Computed values

Sc5As4Te (Immm), neutral missing arsenic atom (v_{As}), Wyckoff position 4j (0.5, 0, 0.1), As-rich limit by r2SCAN -> energy of formation 3.70 eV
SmCo4B4 (P4_2/n), neutral missing samarium atom (v_{Sm}), Sm-rich limit by r2SCAN -> energy of formation 3.86 eV